Calculated properties

formula; space group; system; theory; result
PdMnSb; F-43m, cubic; on the lattice of NiMnSb; PBE; "mean nearest-neighbour distance 2.559 Å; mean distance between the palladium site and the 8 closest atoms 2.559 Å"
Pb2SnNb3O9; P-3m1, trigonal; +2% uniaxial strain along [11-20], other dimensions held; PBEsol; "mean nearest-neighbour distance 2.188 Å; shortest O–neighbor distance in the first coordination shell 2.016 Å; maximum distance from O to its first-shell neighbors 2.038 Å"
Al2PAs; P-4m2, tetragonal; +3% shear strain between [001] and [110]; PBE; "mean nearest-neighbour distance 2.415 Å; shortest As–neighbor distance in the first coordination shell 2.453 Å; maximum distance from As to its first-shell neighbors 2.475 Å"
CdMnPI; Cm, monoclinic; +2% biaxial strain in the (001) plane, other dimensions held; PBEsol; "mean nearest-neighbour distance 2.501 Å; shortest P–neighbor distance in the first coordination shell 2.345 Å; maximum distance from P to its first-shell neighbors 2.571 Å"
Ag2PdSn; Pmmn, orthorhombic; on the lattice of Ag2NiSn; PBEsol; "mean nearest-neighbour distance 2.734 Å; mean distance between the palladium site and the 12 closest atoms 2.842 Å"
TiVP2; Imm2, orthorhombic; +2.4% biaxial strain in the (010) plane, other dimensions held; PBE; "mean nearest-neighbour distance 2.468 Å; shortest P–neighbor distance in the first coordination shell 2.426 Å; maximum distance from P to its first-shell neighbors 2.535 Å"
Hf3Mo3C4Si2; P-3m1, trigonal; on the lattice of Ti3Mo3C4Si2; PBE; "mean nearest-neighbour distance 2.210 Å; average distance from the Hf site to the atoms in its nearest-neighbour shell 2.203 Å"
Si3N2O3; Cmc21, orthorhombic; on the lattice of Ge3N2O3; PBEsol; "mean nearest-neighbour distance 1.758 Å; average distance from the Si site to the atoms in its nearest-neighbour shell 1.869 Å"